With GGA-PBEsol, we obtain for ordered Ga$_{0.5}$Al$_{0.5}$As (space group P2/m) an enthalpy of formation of -0.2 eV atom⁻¹.
Calculations on SnCsTe$_{2}$S (space group P1) with GGA-PBEsol yield an enthalpy of formation of -0.6 eV atom⁻¹.
Calculations on LuScGe2O7 (space group C2) with SCAN (remark: doubtful: it includes the strain energy of another functional's geometry) yield an enthalpy of formation of -2.8 eV atom⁻¹.
With r²SCAN+SOC, we obtain for LuAcNa$_{2}$S$_{4}$ (space group P2/m) an enthalpy of formation of -2.1 eV atom⁻¹.
Calculations on ZrSc$_{2}$Ba$_{3}$O$_{9}$ (space group P$\bar{3}$m1) with GGA-PBEsol yield an enthalpy of formation of -3.0 eV atom⁻¹.
Calculations on Sn$_{2}$ZrSe$_{6}$ (space group R$\bar{3}$) with HSE06+D3(BJ) yield an enthalpy of formation of -0.7 eV atom⁻¹.
With DFT-LDA, we obtain for In$_{5}$Tl$_{3}$S$_{4}$ (space group P3m1) (remark: doubtful: it includes the strain energy of another functional's geometry) an enthalpy of formation of -0.3 eV atom⁻¹.
Calculations on Ag$_{2}$B (space group Pnnm) with GGA-PBEsol yield an enthalpy of formation of 0.8 eV atom⁻¹.